1. β-Si3N4(0001) with 6.0 NH2 and 6.0 NH per nm², surface N atom (bonded to 2 H and Si, and to Hf of the adsorbate; donating 2 H bonds to N; level with the adsorbate-free surface's top heavy atom; one of 2 alike) beside the adsorbed product of the step Hf-N-H* + AlMe3 → Hf-N-AlMe2* + CH4 (earlier: HfCl4 binds at N-H and loses Cl as HCl, then NH3 replaces the grafted group's Cl with NH2, releasing HCl (three times)), coverage 0.67 per nm²: r2SCAN on r2SCAN+rVV10 geometries (remark: the product may have lower forms) N Bader charge (ground state) -1.67 e, N Bader charge (core-hole state, incl. hole charge) -1.47 e, spread of the N 1s initial-state shifts across like atoms (highest minus lowest) 0.19 eV
2. non-crystalline SiO2 carrying 4.1 OH per nm² of surface, N atom (in a molecule with no bond to the surface; bonded to 2 C and Si; accepting an H bond from O; one of 2 alike) of intact adsorbed SiMe2(NMe2)2, θ = 0.69 nm⁻²: r2SCAN on r2SCAN+rVV10 geometries (remark: one small patch, and a learned potential made the glass; the surface is metastable, as it has a lower form) N Bader charge (ground state) -1.51 e, N Bader charge (core-hole state, incl. hole charge) -1.32 e, ΔN_Bader of the adsorbate (core-hole state minus ground state, overestimates charge transfer) 0.10, spread of the N 1s initial-state shifts across like atoms (highest minus lowest) 0.14 eV
3. (10-10) surface of AlN with one NH2 group bound to each outermost aluminum atom and one hydrogen atom to each outermost nitrogen atom, surface N atom (bonded to 3 Al, and to Al of the adsorbate; 1.7 Å below the adsorbate-free surface's top heavy atom) beside the adsorbed product of the step N-AlMe(OiPr)* + NH3 → N-Al(NH2)(OiPr)* + CH4 (earlier: AlMe2(OiPr) monomer binds at N-H and loses Me as CH4), θ = 1.08 nm⁻²: r2SCAN on r2SCAN+rVV10 geometries (remark: the product may have lower forms) N Bader charge (ground state) -2.40 e, N Bader charge (core-hole state, incl. hole charge) -1.77 e